At the ωB97M-V/SMD//B3LYP-D4 level, the reaction Si(OSiH₃)(OH)₂-OSiH₃ + HF + HCl (aq, Si-O cleavage, SiO₂ cluster model) (3 more waters included explicitly, 1 mol dm⁻³ etchant with its components already associated, proceeds associatively) (remark: this method missed its lab check) shows a ΔG(separated reactants → reactant complex) at 25 °C of 14.5 kJ mol⁻¹, a ΔG‡(TS1) relative to separated reactants (Si–F formation + 3 H transfers, 25 °C) of 58.9 kJ mol⁻¹, a Gibbs energy change from the separated reactants to the first intermediate (adduct) at 25 °C of 20.9 kJ mol⁻¹, a second-intermediate free energy referenced to the free reactants (adduct, 25 °C) of 38.9 kJ mol⁻¹, a relative free energy ΔG of the adduct INT3 at 25 °C with the separated reactants as reference of 34.4 kJ mol⁻¹ and a Gibbs free energy of the fourth transition state (Si-O bond cleavage) relative to the separated reactants at 25 °C of 35.0 kJ mol⁻¹.
According to optB88-vdW//rev-vdW-DF2, N₂O* on Ru(0001) at an EtCp precoverage of 1.9 nm⁻² (A = 1.59 nm²) (remark: the same calculation in rev-vdW-DF2 missed its lab check on clean surfaces) has an adsorption energy E_ads (negative = bound) of -1.57 eV.
At the r2SCAN level, N on O's site in amorphous In-Ga-Zn oxide (In:Ga:Zn = 1:4:1) (Fermi level at the conduction band minimum, against ½N2 and ½O2) (remark: a learned potential made the glass; not checked against measurements, and a related check on crystals missed) shows a formation energy spread (1σ) over sites at charge +1 of 0.40 eV and a formation energy spread (1σ) over sites at charge -1 of 0.28 eV.
According to PBEsol, the band of the torsion of OH bonded to Hf (one mode per cell) at the reacting site before the step O-H* + HfBr4 → O-HfBr3* + HBr on hydroxyl-terminated monoclinic HfO₂(1̄11) with 2.3 terminal and 2.3 bridged OH per nm² (simulation cell of 1.3 nm²) (remark: not checked against measurements) has an out-of-plane IR intensity per cell of 39 km/mol.